When Cs2SnTe5 in I4/mcm (temperature: 300) is calculated with hybrid DFT (HSE06), the highest principal lattice thermal conductivity at 300 K from the Peierls–Boltzmann equation with the HSE06 hybrid functional is 0.61 W/m·K, the isotopically pure mean κL at 300 K (HSE06, BTE) is 0.35 W/m·K, the four-phonon scattering fraction for heat-carrying phonons at 300 K (BTE, HSE06) is 19.4 %, the Λ at κ_cum/κL = 0.5 (HSE06 phonon BTE, 300 K) is 4.4 nm, the lattice thermal conductivity κa at 300 K (Boltzmann transport, HSE06 hybrid functional) is 0.22 W/m·K and the phononic thermal conductivity κph parallel to the crystallographic b axis at 300 K from the BTE at the HSE06 level is 0.22 W/m·K. When wurtzite-stannite Cu2CdGeS4 in Pmn21 is calculated with Boltzmann equation in r2SCAN, the wave-like tunneling fraction of the lattice thermal conductivity at 300 K from the Boltzmann transport equation with r2SCAN is 2.76 %, the lattice thermal conductivity anisotropy ratio κ_max/κ_min at 300 K (BTE, r2SCAN) is 1.29, the smallest principal value of the lattice thermal conductivity tensor at 300 K from the Boltzmann transport equation with r²SCAN is 3.77 W/m·K, the mean relative spectral width of the phonon modes at 300 K from Boltzmann transport theory at the r²SCAN level is 2.72 % and the avg. lattice thermal conductivity (LTC) at 300 K with the r2SCAN meta-GGA is 4.46 W/m·K. We ran DFT (r2SCAN) on TmMoO4 in I41/amd (remark: 4f moments left out) and found that its magnetic moment is 0.00 Bohr magnetons per atom. We ran DD-RSH-CAM on beta-aluminum titanate and found that its calculated electronic band gap is 6.60 eV. We ran AMSET without the carriers' screening of phonons (r2SCAN's bands fitted to HSE06's, with spin-orbit coupling) on orthorhombic Ag₂GeS₄Sr in I222 and found that its AMSET-calculated hole mobility μh at 300 K is 31 cm²/Vs, its maximum p-type power factor at 300 K from AMSET is 1.9 μW/(cm K²), its S (AMSET, p = 10¹⁹ cm⁻³, T = 300 K) is 199 μV/K, its peak p-type ZT at 300 K with an assumed lattice thermal conductivity is 0.05, its hole mobility μh at 300 K along the second-highest-mobility axis (AMSET) is 36 cm²/Vs and its hole POP scattering rate at 300 K (undoped crystal) is 129.9 per ps. We ran r2SCAN+rVV10 on Sc3Co2In4 in P-6 and found that its incompressibility is 93 GPa. When PbSnTeSe in R3m is calculated with r2SCAN+rVV10, the G is 26 GPa and the Young's modulus of elasticity is 66 GPa. When tetragonal CuMg₂Sc in I4/mmm is calculated with DFT (r2SCAN), the formation energy from the elements is -0.13 eV per atom. When triclinic copper metavanadate in P1̄ is calculated with hybrid DFT (HSE06), the Λ at κ_cum/κL = 0.5 (HSE06 phonon BTE, 300 K) is 4.8 nm, the four-phonon scattering fraction for heat-carrying phonons at 300 K (BTE, HSE06) is 22.1 % and the κL/κL,bulk for a grain size of 50 nm (HSE06, 300 K) is 79.9 %. We ran DFT (r2SCAN) on monoclinic MoO₅Zr (110) in C2/c and found that its γ_surf is 0.51 J m⁻². When orthorhombic MoO₃Y in Pnma is calculated with r2SCAN+U, the minimum optical phonon frequency at q = 0 is 65 cm-1. When the (001) surface of Ga2BiAs in I-42d is calculated with r2SCAN+rVV10, the γ_surf is 0.79 J m⁻². When tetragonal Al₂BiS₄ in P4/nnc is calculated with AMSET without the carriers' screening of phonons (r2SCAN's bands fitted to HSE06's, with spin-orbit coupling), the relative contribution of polar optical phonons to electron scattering in the pure crystal at 900 K is 98 %, the n-type power factor anisotropy at 900 K (AMSET, best-axis peak over worst-axis value at the same doping) is 1.3, the maximum n-type power factor along the best axis at 900 K (AMSET) is 1.2 μW/(cm K²), the n-type electrical conductivity from AMSET at a carrier density of 10¹⁹ cm⁻³ and T = 900 K is 1 S/cm and the AMSET carrier mobility at an n-type doping level of 10¹⁹ cm⁻³ and T = 900 K is 1 cm²/Vs. When orthorhombic NbPtSi in Pnma is calculated with DFT (r2SCAN), the incompressibility is 231 GPa. When monoclinic RbTaO3 in C2/m is calculated with DFT (r2SCAN), the formation energy from the elements is -2.86 eV per atom. When triclinic Li₃O₁₀Ti₂V₃ in P1̄ is calculated with r2SCAN+U, the maximum on-site magnetic moment is 1.49 Bohr magnetons, the Js is 0.00 T and the energy advantage of parallel spin alignment over the best alternative arrangement is -6 meV per magnetic atom.